First-principles data

With DFT (PBE), we obtain for ordered Ga1.5In0.5O3 in R3, no. 146 a hole mass (harmonic mean over directions) of 1.546 m_e, a shear modulus (Hill average) of 74.50 GPa, a Young's modulus (Hill average) of 196.3 GPa, an elastic constant C11 of 318.6 GPa and an elastic constant C12 of 152.5 GPa.